First-principles data

| crystal | symmetry | functional | result |
|---|---|---|---|
| tetragonal CsK2CoO2 | I4/mmm | r2SCAN | density 3.72 g/cm³ |
| Rb2NpI2Br4 | C2/m | r²SCAN+rVV10 | hole mass (at 22° from the normal to the ab plane) 1.0 m_e; hole mass (along b) 4.7 m_e |
| cubic HfTiMnIr | F-43m | r2SCAN | plasma frequency 2.60 eV; rms Fermi velocity 4.73 ×10⁵ m/s; resistivity times mean free path 37.9 ×10⁻¹⁶ Ω m² |
| UN2 | Fm-3m | r2SCAN | r2SCAN gap without the coupling 0.85 eV |
| hexagonal Zr5Sn3Si | P6_3/mcm | r2SCAN | colour CIELAB (L*) 76; colour CIELAB (a*) 1; colour CIELAB (b*) 5; colour CIELAB (C*) 5 |
| orthorhombic YbH2 | Pnma | r2SCAN | electron mass (along b) 0.56 m_e; electron mass (along a) 0.77 m_e; electron mass (along c) 1.1 m_e |
| orthorhombic Ag6Zn6Bi | Immm | r2SCAN | absorption of a small sphere in water (400 to 700 nm) 8.6 μm²/μm³; absorption of a small sphere in water (700 to 1350 nm) 2.7 μm²/μm³ |
| monoclinic Tl3IF2 | P2_1/m | r²SCAN shifted to the HSE06 gap with spin–orbit coupling | refractive index at 589 nm (at 14° from a) 2.45; refractive index at 589 nm (along b) 2.45; refractive index at 589 nm (at 23° from c) 2.54 |